DFT results

Task: estimate the transition-state theory with Eckart tunneling on ωB97M-V//ωB97X-D3(BJ) (ωB97X-V for some structures) result for the ligand redistribution WCl6(g) + BH3(g) → WHCl5(g) + BH2Cl(g) (remark: not checked against measurements; one step's saddle wasn't found in DFT).
Answer: log10(k_∞/k_coll) at 100 °C -6.0, log10(k_∞/k_coll) at 200 °C -5.3, log10(k_∞/k_coll) at 300 °C -4.9 and log10(k_∞/k_coll) at 400 °C -4.6

Task: estimate the ωB97M-V without VV10//ωB97X-D3(BJ) result for gaseous BH(OiPr) (name: hydrido(isopropoxo)boron) (remark: not checked against measurements).
Answer: orientationally averaged static electronic polarizability 9.35 Å3